DFT-r2SCAN gives the (10-3) facet of Ni3PdSn4 (P2_1/m, monoclinic) (no spin) an E_vac − E_F of 4.31 eV.
r2SCAN+rVV10 predicts that K3OCl (Pnma, orthorhombic) has a mass density of 2.14 g/cm^3, an energy relative to competing phases of 24 meV/atom and an energy of cohesion of 3.01 eV/atom.
DFT-r2SCAN gives Cd2ZnTe3 (Cc) a mass density of 5.68 g/cm^3, an energy relative to competing phases of 5 meV/atom and an energy of cohesion of 2.30 eV/atom.
r2SCAN+rVV10, with faces that a learned potential relaxed and DFT didn't predicts that SrAlSiN3 (P21) has an energy of formation of a 5 nm nanocrystal based on surface slabs optimised with an ML potential instead of DFT of -1.339 eV/atom.